Calculated properties

crystal & symmetry & system & theory & remark & result \\
\hline
clean NiSi(010) (Pnma setting, b the shortest axis) & - & surface Si atom (bonded to 4 Ni and Si, and to F of the adsorbate; 0.1 Å above the adsorbate-free surface's top heavy atom; one of 2 alike) beside intact adsorbed MoF6, coverage 0.89 × 10¹⁴ cm⁻² & r²SCAN on r²SCAN+rVV10 geometries & the thin slab distorts; the surface is metastable, as it has a lower form; partly dissociated, with a bond stretched by over 18%; at best metastable, as a reacted form is lower & Bader charge of Si (ground state) 0.95 e; Bader charge of Si (with the core hole, counting its charge) 0.30 e \\
NH2/NH-terminated β-Si3N4(0001) with 6.0 NH2 nm⁻² and 6.0 NH nm⁻² & - & Si atom (in H2ISi; bonded to 2 H and I, and to N of the surface) of the adsorbed product of the step N-H* + SiH2I2 → N-SiH2I* + HI, coverage 0.67 × 10¹⁴ cm⁻² & r²SCAN on r²SCAN+rVV10 geometries & the product may have lower forms & Bader charge of Si (ground state) 2.65 e; Bader charge of Si (with the core hole, counting its charge) 1.85 e; adsorbate's gain of Bader electrons with the core hole (which overstates the charge transfer) 0.37 \\
pristine p(2×2)-reconstructed Si(100) with buckled dimers & - & surface Si atom (bonded to 3 Si, and to C of the adsorbate; 0.3 Å below the adsorbate-free surface's top heavy atom) beside intact adsorbed CoCp(CO)2, coverage 0.85 × 10¹⁴ cm⁻² & r²SCAN on r²SCAN+rVV10 geometries & partly dissociated, with a bond stretched by over 18% & Bader charge of Si (ground state) 0.85 e; Bader charge of Si (with the core hole, counting its charge) -0.69 e \\
α-quartz SiO2 & P3221 & gold interstitial, charge +1, atom: Si with 4 O at 1.59 to 1.69 Å, 2.9 Å from the defect & r²SCAN & - & Bader charge of Si (ground state) 3.23 e; change in the Bader charge of Si (from the perfect crystal) 0.00 e \\